We ran r2SCAN on B3NP2 [Imm2] (+3.6% uniaxial strain along [001]) (remark: without LO-TO splitting) and found that its highest-frequency Γ mode without LO–TO splitting is 934 1/cm.
We ran LDA on RbLi2PBr6 [R-3] and found that its calculated Eg^dir is 2.897 eV.
We ran LDA on monoclinic AgCaPtSr [C2, no. 5] and found that its density of states within about 0.4 eV of the Fermi energy is 0.428 states/eV per atom.
When tetragonal CuNa2S4Sb [I-42m, no. 121] is calculated with r2SCAN+SOC, the effective mass of electrons is 0.29 m_0.
When monoclinic AlAs3In3Sb [Pm, no. 6] is calculated with HSE06, the cell volume per atom is 28.5 Å³ per atom.
We ran MACE-MPA-0 (machine-learned potential) on orthorhombic MoNi2 [Cmcm, no. 63] and found that its compression modulus is 238 GPa.
When cubic GeMg2Se4 [Fd-3m, no. 227] (pressure: 4.5 GPa) is calculated with HSE06, the cell volume per atom is 21.5 Å³ per atom.
We ran HSE06 on hexagonal CaF6KSc [P-6, no. 174] and found that its minimum optical phonon frequency ω_min at the Γ point (imaginary modes negative) is 70.01 1/cm.
When trigonal magnesium phosphide [P-3m1, no. 164] is calculated with PBEsol, the ΔEf is -0.65 eV per atom. As measured, Mg3P2 (cubic, Ia-3) has a formation enthalpy of -466 kJ/mol.
When NbRuSi [P-6m2] (+2% biaxial strain in the (10-10) plane) is calculated with HSE06, the cell volume per atom is 14.9 Å³ per atom.
We ran HSEsol on tetragonal Cd4S5Sn [I4/mmm, no. 139] and found that its cell volume per atom is 20.3 Å³ per atom.
When hexagonal Al3AuCa3Si2 [P-62m, no. 189] is calculated with PBEsol (remark: doubtful), the density of states within about 0.2 eV of the Fermi energy is 0.234 states/eV per atom.
When Ti4AuAg [Cmmm] is calculated with HSE06, the compression modulus is 138 GPa.
We ran N12 on rhombohedral As2GaIn4P3 [R3m, no. 160] (uniaxially strained by +3% along [11-20]) and found that its energy difference ΔE with respect to the unstrained lattice is 5.968 meV/atom and its uniaxial normal stress (compression negative) is 2.552 GPa.
When MgSc2ZrO6 [R3] is calculated with rigid-ion Morse (force field), the C44 is 90.33 GPa, the ν (Hill average) is 0.299, the polycrystalline longitudinal sound velocity is 8.394 km/s, the vt (polycrystal) is 4.497 km/s and the ΘD (elastic) is 656.0 K.
When Sr3S2Te [P-3m1] is calculated with PBEsol, the ΔEf is -2.02 eV per atom.
When tetragonal Hf6Rh4TiZr [I4mm, no. 107] is calculated with HSE06, the ΔEf is -0.70 eV per atom.
We ran PBEsol on In3Al3Sb2As4 [P3m1] (at 3 GPa) and found that its cell volume per atom is 26.3 Å³ per atom.
We ran MACE-MPA-0 (machine-learned potential) on tetragonal AuCl3Cs3K [P4/mmm, no. 123] and found that its vt (polycrystal) is 1.304 km/s and its ΘD (elastic) is 124.3 K.
When orthorhombic MoNb2TaW2 [Cmmm, no. 65] is calculated with PBEsol, the ΘD (elastic) is 331.2 K.
When rhombohedral Li4RaSb2 [R-3m, no. 166] ((0001) biaxial strain, ε = -1%) is calculated with PBEsol, the minimum optical phonon frequency ω_min at the Γ point (imaginary modes negative) is 59.82 1/cm.
When RbAuSeSO8 [P1] is calculated with PBEsol, the static k value is 7.2.
We ran MACE-MPA-0 (machine-learned potential) on tetragonal NbNiTa2 [P4/mmm, no. 123] (remark: without LO-TO splitting) and found that its highest-frequency Γ mode without LO–TO splitting is 216 1/cm.
When CaF2 [Fm-3m] (started as Immm) is calculated with r2SCAN+D3(BJ) (remark: doubtful: it includes the strain energy of another functional's geometry), the ΔEf is -4.30 eV per atom. Measurements on it find a formation enthalpy of -4.1962 eV/atom (fluorite, 298.15 K).
When Pb2TiHfO6 [P4mm] is calculated with r2SCAN, the ΔEf is -2.64 eV per atom.
When CaZnGe [Cmcm] is calculated with HSEsol, the density of states within about 0.4 eV of the Fermi energy is 0.171 states/eV per atom.
When trigonal KLiMgTe2 [P3m1, no. 156] is calculated with PET-OMAD-S+D3(BJ) (machine-learned potential), the arithmetic mean of the Voigt and Reuss shear moduli is 15.18 GPa, the Young's modulus (Voigt–Reuss–Hill average) is 38.31 GPa, the C11 is 49.23 GPa, the C12 is 20.94 GPa, the C13 is 15.07 GPa and the C33 is 42.09 GPa.
We ran HSE06 on hexagonal AsCuMg [P6_3mc, no. 186] and found that its ΔEf is -0.43 eV per atom.
When Cu3VS3Se [R3m] (+1.5% uniaxial strain along [11-20]) is calculated with r2SCAN, the static k value is 7.4.
We ran r2SCAN on AuInAg2 [P4/mmm] (remark: without LO-TO splitting) and found that its highest-frequency Γ mode without LO–TO splitting is 141 1/cm.
When tetragonal CuInSn2 [P4/mmm, no. 123] is calculated with HSE06 (remark: doubtful: it includes the strain energy of another functional's geometry), the ΔEf is 0.22 eV per atom.
We ran HISS on cubic BiBr3Sr3 [Pm-3m, no. 221] and found that its cell volume per atom is 38.8 Å³ per atom.